Calculated properties

Nb_Hf in the TiN(001)/a-HfO<sub>2</sub>/TiN(001) stack with 5.2 excess O per nm² (interface 1, 2.6 Å from the electrode's outermost plane, site bonded to 1 N and 7 O, 8.6×10¹³ /cm²) was studied in PBEsol (remark: one site in one model), where its number of Bader electrons that the electrode gains from the defect equals 0.30 and its Bader charge of the Nb atom equals 2.69 e.